First-principles data

Co(CH3NC(CH3)NCH2) adsorbed on Co/Si-terminated CoSi(100) precovered with 6.8 SiCl per nm², 1.17 nm² surface supercell / rev-vdW-DF2 (remark: this method missed its lab check on clean surfaces; the layer has a lower arrangement that the search missed; it binds differently on the clean surface) / change in E_ads with respect to the pristine surface (positive = less strongly bound): 0.28 eV
MoCl5 on the (321) surface of molybdenum precovered with 10.8 oxygen atoms per nm², 1.11 nm² surface supercell / rev-vdW-DF2 (remark: this method missed its lab check on clean surfaces; the layer rearranges into a higher form than its reference, and a lower one may exist; an adsorbed state may be short-lived; it may split as it lands) / E_ads (negative if bound): -3.20 eV / change in E_ads with respect to the pristine surface (positive = less strongly bound): 3.83 eV
monoclinic B4C (space group Cm), Cl_C, at the 2a Wyckoff position with 4 B nearest neighbours, average distance 1.56 Å / DFT (r2SCAN) / shortest Cl–B bond length, q = +3: 1.77 Å / Δr(Cl) from the lattice site, q = +3: 0.11 Å / shortest Cl–B bond length, q = +2: 1.82 Å / Δr(Cl) from the lattice site, q = +2: 0.19 Å / shortest Cl–B bond length, q = +1: 1.83 Å / Δr(Cl) from the lattice site, q = +1: 0.22 Å
wurtzite AlN (space group P63mc), Mg on Al's site, charge 0, spin 1/2, about C3v symmetry, nucleus: Al with 4 N at 1.89 to 1.90 Å, 4.24 Å from the atom with the most spin, mean of 6 alike / PBEsol on HSE06 geometries (remark: the isotropic part lacks core polarization) / ²⁷Al Fermi contact coupling A_iso: -1.54 MHz / ²⁷Al anisotropic hyperfine constant b (A∥ = a + 2b): 0.45 MHz
IrSi(011) (Si termination, axes b < a < c) with an OH adlayer, 1.57 nm² surface supercell / rev-vdW-DF2 (remark: may be far too high, as forms that rebuild the surface were set aside) / surface work function at 6.4 adsorbates/nm²: 5.03 eV / mean Bader charge per adsorbate at 6.4 per nm²: -0.77 e
bare TiN(100), reaction H2 → H* + H* (with one H going to the surface's N), 1.16 nm² cell, gas at 10 Pa / transition-state theory on rev-vdW-DF2//r2SCAN+rVV10 (remark: r2SCAN+rVV10 missed its lab check on barriers; the product can fall back, so it assumes a further step that takes 1 s; with estimated vibrations) / log10 of the net rate per site in s⁻¹ at 150 °C, ignoring competing reactions: -19.0 / log10 of the net rate per site in s⁻¹ at 250 °C, ignoring competing reactions: -17.3 / log10 of the net rate per site in s⁻¹ at 350 °C, ignoring competing reactions: -16.2 / log10 of the net rate per site in s⁻¹ at 450 °C, ignoring competing reactions: -15.4
gas-phase reaction SnCl3(NH2) → SnCl2(NH2) + Cl / PBE0-D3(BJ) / r(Sn-Cl), leaving ligand, reactant geometry: 2.312 Å / summed Wiberg-Mayer bond order to the departing ligand: 0.80 / relaxed bond stiffness (inverse compliance) of the bond being cleaved: 229 N/m / QTAIM charge of the leaving ligand in the reactant: -0.56 e / De (frozen fragment geometries): 358 kJ mol⁻¹
interstitial O at the coincidence interface of C54 TiSi2(001) with Ru(0001), one solute per 0.79 nm² of interface, 1:3 commensurate surface cells, twist angle 29.9°, in-plane strains of 2% and 1.4% in Ru, axes chosen so that a < b < c / RPBE (remark: not checked against measurements; an idealized interface, with no sites tried inside the Ru) / segregation energy for the energetically preferred site, interstitial solute in bulk TiSi2 as reference (negative = stable segregation): -0.55 eV
Al-doped m-HfO2 (P21/c), 6.25 cat% Al, with 1.56% compensating O vacancies, epitaxially strained to the (001) plane of the polar phase at +1% biaxial strain, in its own lowest-energy orientation, single Hf30Al2O63 SQS / HSE06 on r2SCAN+rVV10 geometries (remark: not checked against measurements) / computed band gap Eg (counting any defect levels): 5.65 eV
splitting of RhCl(CO)* into RhCl* and CO* on the (111) face of rhodium with preadsorbed oxygen at 7.9 × 10¹⁴ cm⁻², 1.01 nm² surface supercell / rev-vdW-DF2 (remark: this method missed its lab check on clean surfaces' barriers; the layer rearranges into a higher form than its reference, and a lower one may exist; the barrier may be too high, as the path starts above the reactants' lowest state; the search may have missed a lower arrangement of the layer) / activation barrier relative to the adsorbed reactant: 1.00 eV / reverse Ea relative to isolated adsorbed products: 0.73 eV
a-Al2O3 with a surface OH coverage of 7.2 per nm², MoOCl4 adsorbed on a full inhibitor layer of bis(dimethylamino)dimethylsilane (bound by SiMe2(NMe2)2 + H* → SiC4H12N* + C2H7N; 1.8 per nm²), cell footprint 1.11 nm², gas pressure set to 10 Pa / transition-state theory on HSE06-D3(BJ)//r2SCAN+rVV10 (remark: not checked against measurements; its electronic state is in doubt; one patch of a glass that a learned potential made; the slab has a lower form; with estimated vibrations) / log10 θ_mol,eq (fractional, non-reactive) at 400 °C: -8.1
amorphous mixed oxide of indium, gallium and zinc in the atomic proportions 1:2:1, O atom (bonded to 1 In, 1 Ga and 2 Zn; 3.93 Å from the defect) at interstitial H (charge -1; as H on metal; nearest metals Ga at 1.7 Å, Zn at 1.7 Å, Ga at 2.5 Å, Zn at 2.7 Å and Ga at 3.0 Å) / HSE06 on r2SCAN geometries (remark: such values missed their lab check; a learned potential made the glass; usually not the lowest form at this charge; includes a lasting rearrangement of the glass) / ¹⁷O NMR quadrupolar coupling parameter C_Q: 3.15 MHz